Simulation summary

Compound & Case & Theory & Result \\
\hline
the second transition state in the aqueous cleavage of the W-N bond of WO2(OH)-NHWO2OH (a cluster model of the oxidised surface of a nitride of W) by H2O2 (keeping its O-O bond) & 3 further explicit waters, etchant at 1 mol/L, a path on which the metal first binds the new group; at this point: W-N breaks & B3LYP-D4/C-PCM & tungsten–nitrogen separation along the bond to the leaving group 3.210 angstrom; imaginary-mode frequency ν$_i$ (magnitude) 70 cm^-1 \\
gas-phase reaction WF6 + Si(NH2)(OSiH3)3 → W(NH2)F5 + SiF(OSiH3)3 & second reactant: a molecular model of an amino group on oxide; surface modeled: silicon oxynitride & ωB97X-D3(BJ) & d(W–N) of the new bond in the first product 1.93 angstrom; Mayer bond order of the first product's new tungsten–nitrogen bond 1.35; net atomic charge of W in the first product by Hirshfeld partitioning 0.92 e; interatomic distance R(Si-F) of the newly created bond in the second product 1.58 angstrom; Mayer bond order of the second product's new silicon–fluorine bond 1.22; net charge on the second product's reaction-site silicon from Hirshfeld population analysis 0.63 e \\
gas-phase ligand exchange W((CH3)3CN)2(N(CH3)2)2 + Si2H6 → WH((CH3)3CN)2(N(CH3)2) + CH3N(CH3)SiH2SiH3 & - & ωB97X-D3(BJ) & bond length r(W–N) (reactant 1, reacting bond) 1.97 angstrom; Mayer bond order (MBO) of the reactive W–N bond in the first reactant 1.06; Hirshfeld stockholder charge of the first reactant's tungsten atom 0.65 e; length of the reacting Si–H bond in the second reactant 1.49 angstrom; Mayer bond order in reactant 2 of the Si–H bond involved in the reaction 0.95; second reactant's Hirshfeld charge on the reaction-site silicon atom 0.2 e \\